1. a-SiO2 with 4.1 surface OH sites per nm², band of the symmetric Si-Cl stretch of Cl bonded to Si (one mode per cell) at the reacting site after the step O-H* + SiHCl3 → O-SiHCl2* + HCl, 1.5 nm² per periodic cell: GGA-PBEsol (remark: one small patch, and a learned potential made the glass; the product may have lower forms) average length of the bonds undergoing the stretching vibration 2.057 angstrom
2. (0001)-oriented β-Si3N4 with 6.0 NH2 and 6.0 NH surface species per nm², band of the Si-N stretch of NH2 bonded to Si (2 modes per cell) at the reacting site before the step N-H* + SiMe2(NMe2)2 → N-SiMe2(NMe2)* + HNMe2, 1.5 nm² per periodic cell: r²SCAN+rVV10 average length of the bonds undergoing the stretching vibration 1.728 angstrom, bond-parallel Cartesian force constant k∥ between the two bonded atoms 20.2 eV/Å²
3. adsorbate-free Si(100) with tilted dimers in a p(2×2) arrangement, band of the Si-Cl stretch of Cl bonded to Si (2 modes per cell) at the reacting site after the step HfCl3* → HfCl2* + Cl* (earlier: HfCl4 dissociates at its bond to Cl), 1.2 nm² per periodic cell: GGA-PBEsol (remark: the product may have lower forms) average length of the bonds undergoing the stretching vibration 2.084 angstrom
4. amorphous InGaZnO4 with 6.9 OH per nm², band of the antisymmetric Zr-O stretch of OH bonded to In and Zr (mixed with the bend of OH bonded to In and Zr; one mode per cell) at the reacting site after the step O-ZrCl3* + H2O → O-ZrCl2(OH)* + HCl (earlier: ZrCl4 binds at O-H and loses Cl as HCl), 1.2 nm² cell: rev-vdW-DF2 (remark: one small patch, and a learned potential made the glass; other bonds also changed, which the equation doesn't show; the product may have lower forms) average length of the bonds undergoing the stretching vibration 2.131 angstrom